DFT results

[DFT-HSE06] GaN (gallium nitride), tungsten interstitial (Wᵢ), charge +2, spin 1, about Cs symmetry, nucleus: Ga with 3 N at 1.87 to 2.09 Å, 1 W at 2.38 Å and 5 Ga at 2.45 to 2.72 Å, part of the defect, 2.38 Å from the atom with the most spin (remark: the isotropic part lacks core polarization): principal ⁶⁹Ga hyperfine value (smallest in size) = -270 MHz, principal ⁶⁹Ga hyperfine value (middle in size) = -274 MHz, principal ⁶⁹Ga hyperfine value (largest in size) = -291 MHz
[DFT-HSE06] β-gallium oxide [C2/m], niobium on the gallium site (NbGa), charge +1, spin 1/2, on the Ga site with 6 O at a mean 2.00 Å, about Cs symmetry, nucleus: Ga with 4 O at 1.82 to 1.88 Å, 3.49 Å from the atom with the most spin, mean of 2 alike (remark: rough, as it's sensitive to the k-mesh; the isotropic part lacks core polarization): principal ⁶⁹Ga hyperfine value (smallest in size) = 12.6 MHz, principal ⁶⁹Ga hyperfine value (middle in size) = 12.7 MHz, principal ⁶⁹Ga hyperfine value (largest in size) = 14.8 MHz